DFT results

compound & symmetry & system & method & remark & avg. transverse strain ε$_{T}$ [%] \\
\hline
Co$_{3}$Cu$_{2}$ & P-3m1 & uniaxial strain ε = +3.6% along [0001] & DFT-PBEsol & - & -0.709 \\
Mo$_{3}$P & I-42m & uniaxial strain ε = -2.25% along [001] & DFT-PBEsol & - & 0.730 \\
OsTcO6 & P4/mmm & +1% uniaxial strain along [001] & DFT-PBEsol & - & -0.092 \\
AuCuSn2 & P-3m1 & +3% uniaxial strain along [0001] & DFT-PBEsol & - & -0.855 \\
As$_{2}$MgSn & R3m & uniaxial strain ε = -0.75% along [11-20] & DFT-PBEsol & - & 0.257 \\
GaAlBi2 & P3m1 & -3% uniaxial strain along [0001] & DFT-PBEsol & - & 0.675 \\
ordered MoSe$_{1.5}$Te$_{0.5}$ & P3m1 & uniaxial strain ε = -1% along [11-20] & PBE+D3(BJ) & - & 0.185 \\
GaInO$_{6}$Sc$_{2}$ & P-3m1 & uniaxial strain ε = -1.5% along [11-20] & DFT-PBE & - & 0.674 \\
tetragonal O$_{3}$SnSr & - & uniaxial strain ε = +1.5% along [001] & DFT-PBEsol & - & -0.429 \\
BaNi2GeSn & I4mm & +1% uniaxial strain along [110] & DFT-PBE & - & -0.422 \\
rutile O$_{2}$V & - & uniaxial strain ε = +2.4% along [001] & DFT-PBEsol & - & -0.696 \\
CCr$_{2}$Fe$_{2}$ & P4/mmm & uniaxial strain ε = -1% along [001] & DFT-PBE & doubtful & 0.146 \\
Se$_{2}$Zr & P-3m1 & uniaxial strain ε = +2% along [1-100] & PBE+D3(BJ) & - & -0.355 \\
N$_{4}$NbTi$_{3}$ & P4/mmm & uniaxial strain ε = -1.2% along [110] & DFT-PBE & - & 0.207 \\
ScIn2GaO6 & R3 & -2.4% uniaxial strain along [11-20] & DFT (LDA) & - & 0.902 \\
Al$_{2}$GaInN$_{4}$ & P-42m & uniaxial strain ε = +0.8% along [001] & DFT-PBEsol & - & -0.287 \\
NbO$_{6}$Pb$_{2}$Zr & P4/mmm & uniaxial strain ε = +3% along [001] & DFT-PBEsol & - & -0.684 \\
Mo$_{5}$W & P4/mmm & uniaxial strain ε = -1.6% along [001] & DFT-PBEsol & - & 0.426 \\
TaVN2 & P-6 & +0.75% uniaxial strain along [1-100] & DFT-r2SCAN & - & -0.192 \\
As$_{2}$In$_{4}$NP & R3m & uniaxial strain ε = -4.5% along [0001] & DFT-PBE & - & 1.302 \\
Ga$_{3}$In$_{5}$S$_{2}$Se$_{6}$ & P3m1 & uniaxial strain ε = -1.6% along [0001] & PBE+D3(BJ) & - & 0.215 \\
CGa$_{2}$S & R3m & uniaxial strain ε = +1% along [0001] & DFT-PBE & - & -0.096 \\
Al$_{2}$C$_{2}$Cr$_{3}$Ti & P3m1 & uniaxial strain ε = +2.4% along [11-20] & DFT-PBEsol & - & -0.511 \\
wurtzite ZnTe & P63mc & -3% uniaxial strain along [0001] & DFT-PBEsol & doubtful & 0.739 \\
N$_{3}$NbTaV & P3m1 & uniaxial strain ε = -1% along [1-100] & DFT (LDA) & - & 0.225 \\
27R-CSi & - & uniaxial strain ε = -1.6% along [11-20] & DFT-PBEsol & - & 0.240 \\
LaYAl2O6 & I-42m & +2.4% uniaxial strain along [110] & DFT-PBEsol & - & -0.607 \\
GaAl3O6 & R-3 & -3% uniaxial strain along [0001] & DFT-PBEsol & - & 0.480 \\
SnSTe & P3m1 & +3% uniaxial strain along [0001] & r²SCAN+D3(BJ) & - & -0.309 \\
W2Si3C5 & R3m & -1% uniaxial strain along [0001] & DFT-PBEsol & - & 0.253 \\
AlCNbTi & P-6m2 & uniaxial strain ε = +3% along [0001] & DFT-PBEsol & - & -0.596 \\
C$_{3}$Nb$_{3}$SiV & P3m1 & uniaxial strain ε = -3% along [1-100] & DFT-r2SCAN & - & 0.996 \\